DFT results

## tetragonal cesium lead bromide (CsPbBr3) [I4/mcm], neutral Br vacancy (6-fold site), 30-atom cell, from the pure elements
SevenNet-0 (machine-learned potential) results
defect formation enthalpy ΔH_f: 1.71 eV

## hexagonal tungsten molybdenum nitride (WMo3N4) [P-6m2], neutral N vacancy (next to 3 Mo and 3 W), 32-atom cell, from the pure elements
PET-OMat-S (machine-learned potential) results
defect formation enthalpy ΔH_f: 1.44 eV

## rhombohedral indium copper oxide (InCu3O2) [R-3m], neutral O vacancy, 24-atom cell, from the pure elements
DFT (PBEsol) results
defect formation enthalpy ΔH_f: 2.08 eV

## W2V2S5Te3 [Cm], neutral S vacancy (site 2 of 5), 24-atom cell, from the pure elements
PBE+D3(BJ) results
defect formation enthalpy ΔH_f: 3.64 eV